[DFT-PBEsol] Pt₆MnLi₅ in Immm (remark: not the ground state): E_f = -0.45 eV atom⁻¹
[DFT-PBEsol] ordered Ag₃Al₀.₅In₁.₅ in Cm: E_f = 0.00 eV atom⁻¹
[optPBE-vdW] CuFeO₃ in R3̄: E_f = -1.15 eV atom⁻¹
[rMS-RPBEl] Ti6IrS2 in P-62m (remark: doubtful: it includes the strain energy of another functional's geometry): E_f = -0.83 eV atom⁻¹
[MACE-MPA-0 (machine-learned potential)] CrCuTe₂ in Cm (remark: not the ground state): E_f = -0.18 eV atom⁻¹
[SevenNet-0 (machine-learned potential)] Cr₃Zr₄C₂N₅ in R3m: E_f = -0.92 eV atom⁻¹
[DFT-PBEsol] HfIr5Al4 in P4/mmm: E_f = -0.96 eV atom⁻¹
[DFT-r2SCAN] Hg₂Ge₂Sb₃P in C2: E_f = 0.07 eV atom⁻¹
[SevenNet-l3i5 (machine-learned potential)] YSc4GaN6 in P2/m: E_f = -1.54 eV atom⁻¹
[DFT-r2SCAN] PdNi3Au3In3 in P3m1: E_f = -0.15 eV atom⁻¹
[DFT-r2SCAN] Sr2Al2Te5 in P-3m1 (remark: doubtful: it includes the strain energy of another functional's geometry): E_f = -1.10 eV atom⁻¹
[DFT (LDA)] Ge4SSe2Te in P2/m: E_f = -0.20 eV atom⁻¹